Calculated properties

- beta-gallium oxide, niobium at the gallium position, charge +1, spin 1/2, on the Ga site with 6 O at a mean 2.00 Å, about Cs symmetry, nucleus: Ga with 6 O at 1.92 to 2.08 Å, 3.12 Å from the atom with the most spin, mean of 2 alike: PBEsol on HSE06 geometries (remark: the isotropic part lacks core polarization) isotropic hf interaction constant a of ⁶⁹Ga 379 MHz, Ga-69 dipolar hyperfine constant A_dip (A∥ = A_iso + 2A_dip) 2.55 MHz
- SiClI₂(ads) → SiI₂(ads) + Cl(ads) on HfSi(210) (Si termination, b < c < a setting): optB88-vdW//rev-vdW-DF2 (remark: not checked against measurements) energy change of the surface reaction, each species adsorbed on its own -0.47 eV